First-principles data

| Compound | Symmetry | Case | Functional | Remark | Ionization energy [eV] |
|---|---|---|---|---|---|
| ordered GaP0.5As0.5 (1 1 0) | Pca21, No. 29 | d_slab = 9.6 Å | hybrid DFT (HSE06) | - | 5.2 |
| CaMg2S3 | Immm | (010) surface, 8.1 Å film | DFT (LDA) | - | 5.4 |
| AgIn2SbTe2 (1 1 0) | Cmc21, No. 36 | d_slab = 13.7 Å | DFT (LDA) | - | 4.7 |
| SbBO3 | P-1, No. 2 | 2D sheet, 1L | DFT (LDA) | - | 6.1 |
| InGaAs2 | P-4m2 | (100) surface, 10.4 Å film | DFT (PBEsol) | - | 4.8 |
| Mg2C3 (1 0 0) | C2/m, No. 12 | d_slab = 9.3 Å | DFT (LDA) | - | 4.4 |
| RbNa2SbO4 (1 0 0) | I-42m, No. 121 | d_slab = 8.9 Å | r²SCAN+D3(BJ)-ATM | - | 6.6 |
| ordered SnS0.25Se1.75 | Cm, No. 8 | 2D sheet, thickness of 2 layers | DFT (PBEsol) | doubtful | 6.0 |
| Mg2CdS2Se (0 1 0) | Cmc21, No. 36 | d_slab = 7.1 Å | HISS | - | 7.2 |
| LiCl (0 0 1) | P42/mnm, No. 136 | d_slab = 11.8 Å | DFT (LDA) | - | 7.6 |
| UCdO4 (0 1 0) | Cmmm, No. 65 | d_slab = 7.1 Å | SOGGA | - | 6.7 |
| BiSeBr | P3m1 | sheet, 4 layers | DFT (LDA) | doubtful | 5.3 |
| MgPb4Se5 | C2/m | (100) surface, 18.3 Å film | DFT (LDA) | - | 4.6 |
| AuAsTe (0 0 1) | C2/m, No. 12 | d_slab = 13.1 Å | hybrid DFT (HSE06) | - | 4.8 |
| Mg2CdZnS4 (0 1 0) | Cm, No. 8 | d_slab = 4.0 Å | DFT (PBEsol) | - | 6.5 |
| TlInF3 (1 0 0) | I4/mmm, No. 139 | d_slab = 8.6 Å | HSEsol | - | 6.2 |
| Th2N2Se | P-3m1 | (11-20) surface, 4.0 Å film | DFT (r2SCAN) | - | 4.2 |
| Cu4ZrS4 (0 0 1) | I-42m, No. 121 | d_slab = 21.4 Å | DFT (PBEsol) | - | 5.8 |
| ScNbCo2Sb2 (0 1 0) | Pmn21, No. 31 | d_slab = 8.4 Å | hybrid DFT (HSE06) | - | 4.5 |
| LiCaAs | - | (001) film, about 8 Å thick | DFT (PBEsol) | - | 2.7 |
| ordered Sn0.25Si0.25Ge0.5 (1 1 0) | Imm2, No. 44 | 11.8 Å slab, dangling bonds saturated with H | vdW-DF | - | 4.6 |
| Ga3B2P3Sb2 | R3m | (11-20) surface, 3.8 Å film | DFT (r2SCAN) | - | 5.4 |
| Pb4SnSe5 | Immm | (100) surface, 4.3 Å film | hybrid DFT (HSE06) | - | 5.1 |
| Sc5AlN6 (0 1 0) | Cmmm, No. 65 | d_slab = 19.8 Å | vdW-DF3-opt2 | - | 3.7 |